crystal & space group & system & functional & max. atomic spin moment m$_s$ [μ_B] \\
\hline
RbMnVCl$_6$(11$\bar{2}$0) & P312 & slab thickness = 9.5 Å & r2SCAN meta-GGA & 4.568 \\
FeAs$_2$O & Pmc2$_1$ & - & GAM & 3.295 \\
MoTlOCl4 & C2 & sheet, 2 layers & HSE06 hybrid DFT & 0.867 \\
CaCoF4 & I41/a & (001) surface, 5.5 Å film & HSEsol & 2.650 \\